Computed values

molybdite (molybdenum trioxide), point defect As_Mo, 25% As-doped by DFT (LDA) → net spin moment of the cell 1 μB, largest spin moment on one atom 0.487 μB
Ag₂HgSiS₄ (space group I4̄2m, tetragonal), point defect In_Hg, 1 of 4 replaced by DFT-PBEsol (remark: doubtful) → net spin moment of the cell 0.458 μB, largest spin moment on one atom 0.099 μB
CaV2O4 (space group I41/amd), Ti substituting for V, 1 in 8 by r2SCAN+rVV10 → net spin moment of the cell 1 μB, largest spin moment on one atom 1.951 μB
Bi₂InS₄Cl (space group C2/m, monoclinic), point defect Pb_Bi, 1 of 6 replaced by AM05 (remark: doubtful: the moment doesn't fit the electron count, so bands are partly filled on this k-mesh) → net spin moment of the cell 0.824 μB, largest spin moment on one atom 0.111 μB
InNH5OF4 (space group P-1), neutral F vacancy (site 4 of 4), 24-atom cell by mBJ → net spin moment of the cell 1 μB, largest spin moment on one atom 0.484 μB
ordered CdSe₀.₁₂₅Te₀.₈₇₅ (space group P3m1, trigonal), point defect Cl_Se, 1 of 4 replaced by DFT-r2SCAN (remark: doubtful: the moment doesn't fit the electron count, so bands are partly filled on this k-mesh) → net spin moment of the cell 0.775 μB, largest spin moment on one atom 0.052 μB
MgCu2SiS2Se2 (space group C2), N substituting for S, 1 in 8 by DFT-HSE06 (remark: doubtful) → net spin moment of the cell 0.499 μB, largest spin moment on one atom 0.140 μB
VTaMo₂O₁₀ (space group P4mm, tetragonal), point defect W_Mo, 1 of 4 replaced by DFT-HSE06 (remark: doubtful: the cells may differ in a second way, such as a distortion that only some of them made, so their differences needn't come from the stated change) → net spin moment of the cell 3.876 μB, largest spin moment on one atom 0.859 μB
Bi₄Ta₂O₁₁ (space group P1̄, triclinic), point defect Zr_Ta (site 1 of 2), 1 of 4 replaced by DFT-r2SCAN → net spin moment of the cell 1 μB, largest spin moment on one atom 0.181 μB
lanthanum stannate (La₂Sn₂O₇) (space group Fd3̄m, cubic), point defect K_La, 1 of 8 replaced by r2SCAN+D3(BJ) → net spin moment of the cell 1.997 μB, largest spin moment on one atom 0.235 μB
Mg₂Cd₃ZnSe₆ (space group Cm, monoclinic), neutral point defect V_Mg (site 1 of 2), 36-atom simulation cell by DFT-HSE06 (remark: doubtful) → net spin moment of the cell 2 μB
Cs₂SnHgBr₆ (space group Fm3̄m, cubic), neutral point defect Snᵢ, 40-atom simulation cell by DFT-HSE06 (remark: doubtful: a hybrid seldom loses a moment, so this one has probably kept a false state from its start) → net spin moment of the cell 0.000 μB, largest spin moment on one atom 0.446 μB